First-principles data

- AcLaLi4KCsAs4 [#8]: DFT (LDA) (remark: doubtful: it includes the strain energy of another functional's geometry) energy of mixing from K2Li4LaAcAs4 and Cs2Li4LaAcAs4 in the C2/m structure 9.218 meV/atom